With HISS, we obtain for the (110) surface of LaNiAu2 (space group Cmcm) (11.5 Å film) a D(E) averaged from about 0.2 eV below to about 0.2 eV above E_F of 0.402 states/eV per atom. Calculations on the orthorhombic In5PAs3Sb(010) surface (space group Imm2, no. 44) (8.7 Å film) with HSEsol yield a theoretical E_g^dir of 1.210 eV. With DFT (PBEsol), we obtain for a substitutional Zn impurity at the Ag site (Zn_Ag) in cubic CrAg3Se4 (space group P-43m, no. 215) (1 in 12) an energy of substitution of -1.20 eV. Calculations on the tetragonal Y2AuSi2(100) surface (space group P4/mbm, no. 127) (6.8 Å film) with r2SCAN+rVV10 (remark: doubtful) yield a D(E) averaged from about 0.2 eV below to about 0.2 eV above E_F of 0.490 states/eV per atom. With r2SCAN+rVV10, we obtain for a neutral O interstitial in CrZnSF5 (space group P1) (32-atom cell, from the pure elements) (remark: doubtful: it includes the strain energy of another functional's geometry) a defect formation enthalpy ΔH_f of -2.17 eV. Calculations on monoclinic K2HSBr (space group P21/m, no. 11) with r2SCAN+D4 yield an atomic volume of 27.9 Å^3/atom. With hybrid DFT (HSE06), we obtain for a neutral Ti-on-As antisite (9-fold site) in Zr3Ti4As4 (space group Immm) (33-atom cell) a D(E) averaged from about 0.4 eV below to about 0.4 eV above E_F of 0.490 states/eV per atom. With r2SCAN+SOC, we obtain for the (010) surface of Ca2Pd2Bi (space group C2/c) (8.5 Å film) a work function φ of 3.46 eV. With WC, we obtain for the monoclinic Pb5SSe2Te2(010) surface (space group C2/m, no. 12) (6.6 Å film) (remark: doubtful: it includes the strain energy of another functional's geometry) a surface energy of 0.62 J/m^2. Calculations on the monoclinic Sc2Ga3AlN6(100) surface (space group C2/m, no. 12) (4.5 Å film) with hybrid DFT (HSE06) yield a theoretical energy gap of 0.93 eV. With DFT (PBEsol), we obtain for the (11-20) surface of NiSnBi (space group R-3m) (8.5 Å film) (remark: doubtful) a D(E) averaged from about 0.2 eV below to about 0.2 eV above E_F of 0.463 states/eV per atom. With optPBE-vdW, we obtain for the tetragonal TaPd5Al4(110) surface (space group P4/mmm, no. 123) (8.4 Å film) (remark: doubtful: it includes the strain energy of another functional's geometry) a surface energy of 1.40 J/m^2.